* a-SiO2 (4.1 OH/nm²), C atom (in C2H7OSi; bonded to 3 H and Si; one of 2 alike) of the adsorbed product of the step O-SiMe2(NMe2)* + H2O → O-SiMe2(OH)* + HNMe2 (earlier: SiMe2(NMe2)2 binds at O-H and loses NMe2 as HNMe2), coverage 0.69 × 10¹⁴ cm⁻²: r²SCAN+rVV10 (remark: one small patch, and a learned potential made the glass; the surface is metastable, as it has a lower form; the product may have lower forms) r(C-H) 1.09 Å, r(C-Si) 1.84 Å, height above the topmost non-hydrogen atom of the adsorbate-free surface 1.9 Å